DFT results

Crystal  Space group  Case  Functional  Remark  Energy of formation [eV/atom]
trigonal Bi$_2$MnO$_6$  P$\bar{3}$1m  -  PBEsol  not the ground state  -1.07
tetragonal GaAu$_3$Sr  P4/nmm  -  r2SCAN  -  -0.61
orthorhombic Ni$_4$VNb  Pmmn  -  PBEsol  -  -0.25
trigonal Pt$_2$ZrSe$_4$Te$_2$  P3m1  -  SevenNet-l3i5 (machine-learned potential)  doubtful: it includes the strain energy of another functional's geometry  -0.61
TcAuF6  R-3  -  SCAN+rVV10  doubtful: it includes the strain energy of another functional's geometry  -1.69
C7H6N4O  P-1  -  r2SCAN+D3(BJ)  -  0.07
monoclinic Si$_5$Te$_6$  C2/m  -  r2SCAN-L  doubtful: it includes the strain energy of another functional's geometry  0.21
Al6N4PAs  P3m1  -  PBEsol  -  -0.86
monoclinic Ga$_3$B$_2$As$_4$Sb  Cm  -  PBEsol  -  -0.03
tetragonal In$_4$CoMn$_3$  P4/mmm  -  r2SCAN  -  0.05
rhombohedral ordered TiCo$_2$Sn$_{0.75}$Si$_{0.25}$  R$\bar{3}$m  -  SevenNet-l3i5 (machine-learned potential)  -  -0.48
MgSmPd4In2  #166  -  PBEsol  -  -0.64
tetragonal AgCrTa$_2$  P4/mmm  -  HSE06  doubtful: it includes the strain energy of another functional's geometry  0.42
monoclinic ordered GaPSe$_{1.5}$Te$_{1.5}$  P2/m  -  rVV10  -  -0.04
ScTi2NiO6  R3  -  HSE06  doubtful: it includes the strain energy of another functional's geometry  -2.97
orthorhombic GaCu$_2$YCa  Imm2  -  r2SCAN-L  doubtful: it includes the strain energy of another functional's geometry  -0.35
trigonal VWSSe$_3$  P3m1  -  TM  doubtful: it includes the strain energy of another functional's geometry  -0.61
rhombohedral MnLa$_2$CdO$_6$  R3  R3-ordered, unlike-pair fraction 57%  HSE06  -  -2.47
cubic ReV  Pm$\bar{3}$m  -  LDA  doubtful: it includes the strain energy of another functional's geometry  -0.34
orthorhombic Cu$_5$Au$_2$Ni  Pmmm  -  PBEsol  -  0.02
tetragonal ordered SrHf$_{0.5}$Ti$_{0.5}$Se$_3$  P4mm  -  PBEsol  -  -1.37
orthorhombic Ni$_3$Sr$_2$O$_5$  Cmmm  -  r2SCAN  -  -1.82
Li2PbNb2O7  I4/mmm  -  r2SCAN  -  -2.59
rhombohedral CdPtSr$_2$  R3m  -  r2SCAN+SOC  doubtful: it includes the strain energy of another functional's geometry  -0.53